formula & system & theory & remark & result \\
\hline
amorphous HfO2 surface with an OH density of 6.7 nm⁻² & reaction Hf(NMe2)4 → HfC8H24N4(H)* (in which the surface's O-H bond parts, with what it took from the surface in brackets; Hf(NMe2)4 = tetrakis(dimethylamido)hafnium), 1.19 nm² supercell & optB88-vdW//r2SCAN+rVV10 & not checked against measurements; one patch of a glass that a learned potential made & ΔEr for forming the adsorbed products from the non-interacting reactants -2.90 eV \\
the reaction MoO2NBr* + H* → MoO2N* + HBr* on Mo/N-terminated β-Mo2N(001) & - & r2SCAN+rVV10//rev-vdW-DF2 & this method puts whole depositions too far uphill & surface reaction energy ΔE, each adsorbate in its own cell 2.04 eV \\
reaction Ir(MeCp)* + H* → Ir* + MeCpH* on Ir(211) & MeCpH: 1-methylcyclopentadiene & RPBE//rev-vdW-DF2 & this method puts whole depositions too far uphill & surface reaction energy ΔE, each adsorbate in its own cell 0.42 eV \\
SiCH3* + H* → CH4* + Si* on an Si-terminated tetragonal-phase MoSi2(112) slab & - & rev-vdW-DF2 & not checked against measurements; the surface itself rearranges & surface reaction energy ΔE, each adsorbate in its own cell 0.36 eV \\
bare ruthenium(0001) & reaction [C4H9S]* + MoO2Cl2 → Cl* + [C4H9S]MoO2Cl* at a full inhibitor layer of butanethiol (bound by BuSH → C4H9S* + ½ H2; 5.7 per nm²), less one molecule per cell,, 1.57 nm² supercell & rev-vdW-DF2//r2SCAN+rVV10 & not checked against measurements; the separated products may be too high & E(separated products) − E(separated reactants) 1.11 eV \\
scission of surface-bound O2 to 2 surface-bound O atoms on the Al/Rh termination of RhAl(110) & - & r2SCAN+rVV10//rev-vdW-DF2 & not checked against measurements & surface reaction energy ΔE, each adsorbate in its own cell -4.81 eV \\
the reaction MoO(acac)2* → MoO(acac)* + acac* on Mo(110) & acac: acetylacetonate & optB88-vdW//rev-vdW-DF2 & this method puts whole depositions too far uphill & surface reaction energy ΔE, each adsorbate in its own cell -0.86 eV \\
a-Si2N2O surface with 1.7 NH2 nm⁻², 3.4 OH nm⁻² and 3.4 NH nm⁻² & reaction O-H* + B2H6 → O-BH2* + BH3* + H2 (with further changes of bonds), 1.18 nm² supercell & r2SCAN+rVV10 & not checked against measurements; its edge-sharing tetrahedra may be unusually reactive; one patch of a glass that a learned potential made; other bonds change too; the slab has a lower form & E(separated products) − E(separated reactants) -0.33 eV \\
the reaction SiCl3* → SiCl2* + Cl* on Ni(111) & - & RPBE//rev-vdW-DF2 & not checked against measurements & surface reaction energy ΔE, each adsorbate in its own cell -0.61 eV \\
otherwise clean GaN(11-20) & reaction H2(g) + CH3* → H* + CH4(g) (exchange with a surface group; the molecule's H atom bonds to the surface group's C atom, and the rest of the molecule stays on the surface) at a surface Ga atom, a neighbouring N bears H, 1.14 nm² cell & RPBE//r2SCAN+rVV10 & not checked against measurements & E(separated products) − E(separated reactants) 0.00 eV; reaction energy from separated reactants to adsorbed products, before desorption 0.17 eV; desorption energy of the gaseous product -0.17 eV \\
*CHCCHCCH → *CHCCH + *CHC on the Al-terminated (100) facet of RuAl & - & optB88-vdW//rev-vdW-DF2 & not checked against measurements & surface reaction energy ΔE, each adsorbate in its own cell 0.85 eV \\
the reaction CHC* → CH* + C* on Hf/N-terminated HfN(100) & - & optB88-vdW//rev-vdW-DF2 & not checked against measurements; the program warned about an electronic state & surface reaction energy ΔE, each adsorbate in its own cell 1.77 eV \\
dimer-reconstructed Si(100)-(2×1) surface with each dimer atom capped by one H & etch step (*Si)2(*SiH)SiH + H2O2(g) → (*Si)2(*SiH)Si(OH) + H2O(g) (H2O2 replacing H), 1.18 nm² surface cell & r2SCAN+rVV10 & not checked against measurements & energy of reaction between the separated reactants and the separated products -4.23 eV \\
the reaction NH3* → NH2* + H* on Co/Si-terminated CoSi(100) & - & RPBE//rev-vdW-DF2 & not checked against measurements & surface reaction energy ΔE, each adsorbate in its own cell 0.12 eV \\
hydrogenated amorphous SiCN with 39 atomic percent hydrogen (simulated as Si36N22C28H54) & reaction Si-C + H2 → Si-H + H-C of one molecule with one Si-C bond, min. found across such bonds & r2SCAN+rVV10 & this method missed its lab check on reaction energies; the glass is a bond-switching model & reaction energy relative to the gas-phase molecule and the pristine glass (negative = exothermic) -1.13 eV \\
amorphous hydrogenated silicon carbide (a-SiC:H) containing 42 at.% hydrogen (Si40C44H60 model) & reaction Si-C + HF → Si-F + H-C of one molecule with one Si-C bond, site-averaged over 3 representative bonds & r2SCAN+rVV10 & this method missed its lab check on reaction energies; the glass is a bond-switching model & reaction energy relative to the gas-phase molecule and the pristine glass (negative = exothermic) -0.30 eV \\